Crystal	Symmetry	System	Functional	Result
Ni2CaSb2O4Se2	I4/mmm	+2.4% [110] uniaxial strain, lateral dimensions fixed	r²SCAN+rVV10	mean distance to the nearest neighbour 2.204 Å; shortest distance from O to its first shell of neighbours 2.092 Å; longest distance from O to its first shell of neighbours 2.092 Å
Al3GaIn3P7	R3m	(0001) biaxial strain, ε∥ = +2%, ε⊥ = 0	HSE06 hybrid DFT	mean distance to the nearest neighbour 2.432 Å; shortest distance from P to its first shell of neighbours 2.371 Å; longest distance from P to its first shell of neighbours 2.576 Å
ZrKCl3	P6_3/mmc	constrained to the KTiCl3 lattice	r2SCAN meta-GGA	mean distance to the nearest neighbour 2.764 Å; mean distance from the Zr site to its 8 nearest neighbours 2.651 Å
TiS2O6	P-3m1	constrained to the ZrS2O6 lattice	r²SCAN+D3(BJ)	mean distance to the nearest neighbour 1.584 Å; mean distance from the Ti site to its 6 nearest neighbours 1.977 Å
Pd9V7	I4/mmm	constrained to the Mn7Pd9 lattice	r2SCAN meta-GGA	mean distance to the nearest neighbour 2.687 Å; mean distance from the V site to its 12 nearest neighbours 2.754 Å
SnSiS2Se2	-	sheet	DFT (PBEsol)	mean distance to the nearest neighbour 2.417 Å; height between the outermost atoms 3.025 Å; lattice constant a 3.564 Å; lattice constant b 6.154 Å; mean distance from the Si site to its 6 nearest neighbours 2.438 Å
ordered SnS0.2Te0.8	R-3m	constrained to the Ge5STe4 lattice	r2SCAN meta-GGA	mean distance to the nearest neighbour 2.908 Å; mean distance from the Sn site to its 6 nearest neighbours 2.931 Å
Ag2YbLiSb2	P-3m1	(0001) biaxial strain, ε∥ = +3%, ε⊥ = 0	r2SCAN meta-GGA	mean distance to the nearest neighbour 2.928 Å; shortest distance from Li to its first shell of neighbours 2.941 Å; longest distance from Li to its first shell of neighbours 2.941 Å
CoAgS2	P6_3/mmc	constrained to the AgMnS2 lattice	DFT (PBEsol)	mean distance to the nearest neighbour 2.284 Å; mean distance from the Co site to its 6 nearest neighbours 2.219 Å
Pb3NiSr	I4mm	constrained to the SrNiGe3 lattice	r2SCAN meta-GGA	mean distance to the nearest neighbour 2.479 Å; mean distance from the Pb site to its first shell of neighbours 2.336 Å
GST124 (GeSb2Te4)	-	isolated sheet, uniaxially strained by +1% along a shortest lattice vector	DFT (PBEsol)	mean distance to the nearest neighbour 2.943 Å; height between the outermost atoms 10.88 Å; shortest distance from Ge to its first shell of neighbours 2.789 Å; longest distance from Ge to its first shell of neighbours 2.802 Å; transverse strain in the plane -0.233 %
potassium zinc fluoride (KZnF3)	Pm-3m	constrained to the KPdF3 lattice	r2SCAN meta-GGA	mean distance to the nearest neighbour 2.294 Å; mean distance from the Zn site to its 6 nearest neighbours 2.119 Å
Ta3BaO8	C2/m	constrained to the BaV3O8 lattice	r2SCAN meta-GGA	mean distance to the nearest neighbour 1.924 Å; mean distance from the Ta site to its first shell of neighbours 1.915 Å
Fe2YCaO5	P4/mmm	constrained to the BaYFe2O5 lattice	r2SCAN meta-GGA	mean distance to the nearest neighbour 2.124 Å; mean distance from the Ca site to its 12 nearest neighbours 2.930 Å
Ga5B2N5P2	R3m	constrained to the Al5B2N5P2 lattice	r²SCAN+rVV10	mean distance to the nearest neighbour 1.945 Å; mean distance from the Ga site to its first shell of neighbours 2.074 Å
Hf3Zr3CoBi2	P-62m	+1% biaxial strain in the (0001) plane, other dimensions held	r2SCAN meta-GGA	mean distance to the nearest neighbour 2.840 Å; shortest distance from Bi to its first shell of neighbours 3.047 Å; longest distance from Bi to its first shell of neighbours 3.127 Å
Cd2Ge3O8	C2/m	+2.4% uniaxial strain along [100], other dimensions held	r2SCAN meta-GGA	mean distance to the nearest neighbour 1.946 Å; shortest distance from O to its first shell of neighbours 1.869 Å; longest distance from O to its first shell of neighbours 2.023 Å
hafnium oxide (HfO2)	Pca2_1	+3.38% shear deformation between [010] and [001]	HSE06 hybrid DFT	mean distance to the nearest neighbour 2.063 Å; shortest distance from Hf to its first shell of neighbours 2.023 Å; longest distance from Hf to its first shell of neighbours 2.266 Å
ZrCaSeO6	P312	constrained to the CaZrTeO6 lattice	r2SCAN meta-GGA	mean distance to the nearest neighbour 1.937 Å; mean distance from the Se site to its 6 nearest neighbours 1.831 Å
In3Al4P4Bi3	R3m	constrained to the In3Al4P4Sb3 lattice	r2SCAN meta-GGA	mean distance to the nearest neighbour 2.520 Å; mean distance from the Bi site to its 4 nearest neighbours 2.759 Å
Zr2NbSiC4	P3m1	constrained to the NbTi2SiC4 lattice	r2SCAN meta-GGA	mean distance to the nearest neighbour 1.963 Å; mean distance from the Zr site to its 4 nearest neighbours 2.084 Å
SnPtLaSi	Cmcm	constrained to the LaPtGeSi lattice	r2SCAN meta-GGA	mean distance to the nearest neighbour 2.625 Å; mean distance from the Sn site to its 3 nearest neighbours 2.614 Å
Cu2PtPdO4	P2/m	-3% [001] uniaxial strain, lateral dimensions fixed	r2SCAN meta-GGA	mean distance to the nearest neighbour 1.923 Å; shortest distance from Pt to its first shell of neighbours 1.899 Å; longest distance from Pt to its first shell of neighbours 1.899 Å
Cu2NiO2	C2/c	spins up-down-up-down	DFT (PBEsol)	mean distance to the nearest neighbour 1.849 Å